Computed values

compound; space group; method; Re εr at 633 nm wavelength; imaginary part of the relative permittivity at 633 nm
Sc3Cu9Ga2; Immm; r²SCAN; -11; 13
La2Cu3AuAs4; P-4m2; r²SCAN; 5.1; 24
Zr2Mn3Al; P6_3/mmc; r²SCAN; -2.8; 23
MgPd2Sn; P4/mmm; r²SCAN; -9.2; 6.9
MnFeZn2; Cmmm; r²SCAN; -4.7; 15
BaCaPd; P21/m; r²SCAN; -3.5; 9.8
Ba2LaYS4; P2/m; r2SCAN+rVV10; 0.31; 1.1
Zr3CNS; P-3m1; r²SCAN; -8.9; 16
SrNi2IrGa4; R-3m; r²SCAN; -3.8; 15
MoRu6Ga5; Immm; r²SCAN; 11; 23
ScHfRu2; P4/mmm; r²SCAN; 5.5; 20
Ca2Pt3Ge5; Ibam; r²SCAN; -2.9; 17
Sc3MgCo2; P4/mmm; r²SCAN; 3.4; 17
NiRhIr; I4mm; r²SCAN; -27; 29
YMg5Pd2; Immm; r²SCAN; -15; 9.9
SmRe4Si2; P4_2/mnm; r²SCAN; 12; 21
thallium monosulfide; R-3m; r2SCAN+rVV10; 6.6; 8.5
La2RuRh3As4; P-4m2; r²SCAN; 3.2; 19
Ta4SiC2P; P-6m2; r²SCAN; 2.2; 25
Cu2PdSnS4; I-42m; r²SCAN; 1.1; 5.4
Ca2LuSe3; P-3m1; r²SCAN; 0.96; 0.90
La6P2NS3; C2/m; r2SCAN+rVV10; 3.1; 0.73
SrPtSn; P-62m; r²SCAN; -1.6; 18
YMg3Al8; P3m1; r²SCAN; -22; 29
Zr2Al3; Fdd2; r²SCAN; 3.1; 21
Sr2Pt2Cd; Immm; r²SCAN; -0.62; 10
BaCaPdAu; R3m; r²SCAN; -5.1; 12
V5MoSb2; P-4m2; r²SCAN; -0.90; 37
iridium ditelluride; C2/m; r²SCAN; 17; 16
BaPtAl2; R-3m; r²SCAN; -3.4; 7.1
HfZrRhZn; P4mm; r²SCAN; -0.74; 22
TiIr2Al3; Pmc2_1; r²SCAN; 7.1; 19